Simulation summary

At the DFT-r2SCAN level, tetragonal MoWTa in I4mm shows a lattice parameter along the a axis of 3.195 Å and a unit-cell parameter c of 9.668 Å.